According to MS2, LiCrSe2 (R-3m) has a largest atomic spin magnetic moment of 2.778 μ_B.
At the HSE06 level, Cr$_7$Te$_8$ (#12) shows a largest atomic spin magnetic moment of 3.784 μ_B.
At the r2SCAN level, FeBi$_2$F$_8$ (#12) shows a largest atomic spin magnetic moment of 3.530 μ_B.
At the PBEsol+SOC level, NiMoF6 (R-3) shows a largest atomic spin magnetic moment of 1.516 μ_B and a largest absolute orbital contribution to an atom's magnetic moment of 0.149 μ_B.
According to PBEsol, Sc2MnTeO8 (Cmmm) (spins alternating (110) planes) has a largest atomic spin magnetic moment of 2.721 μ_B, a median of the optical transition energies of 5.495 eV and a total energy relative to the ferromagnetically initialized calculation of -6.87 meV per Mn atom.
At the HSE06 level, CaFeOS (#36) shows a largest atomic spin magnetic moment of 3.465 μ_B.
According to WC, HgCoC$_4$N$_4$Se$_4$ (#82) has a largest atomic spin magnetic moment of 2.397 μ_B.
According to PBEsol, MgV$_2$O$_5$ (#63) (at 12 gigapascals) (remark: doubtful: the result may have an error that comes from the set-up or the analysis) has a largest atomic spin magnetic moment of 0.660 μ_B.
At the vdW-DF-cx level, BaRuO$_4$ (#141) shows a largest atomic spin magnetic moment of 0.963 μ_B.
At the HSE06 level, iridium tetrafluoride (#43) (at 2.5 gigapascals) shows a largest atomic spin magnetic moment of 0.737 μ_B.
At the HSE06 level, LiFeI$_4$ (#10) shows a largest atomic spin magnetic moment of 3.900 μ_B.
At the HSE06 level, Cs3CrO8 (I-42m) shows a largest atomic spin magnetic moment of 1.480 μ_B and a median of the optical transition energies of 11.59 eV.
At the r2SCAN level, CrCdO$_6$I (#162) shows a largest atomic spin magnetic moment of 1.800 μ_B.
According to r2SCAN, Ba$_2$MnB$_2$O$_6$ (#12) (alternating spin-up and spin-down (001) planes) has a largest atomic spin magnetic moment of 4.555 μ_B and a total energy relative to the ferromagnetically initialized calculation of -0.70 meV per Mn atom.
According to PBEsol, MgCo$_2$ (#227) (tetrahedral spin order) has a largest atomic spin magnetic moment of 0.532 μ_B.
According to HISS, Ta2TiVO8 (Cmmm) has a largest atomic spin magnetic moment of 2.389 μ_B.